Computed values

At the B1WC level, theta-alumina (space group C2/m) shows a calculated largest eigenvalue gap in the neighborhood of the Fermi level of 6.290 eV and a calculated energy separation between the highest filled and lowest empty states of 6.290 eV. Experimentally, it has a band gap of 7.4 eV (θ).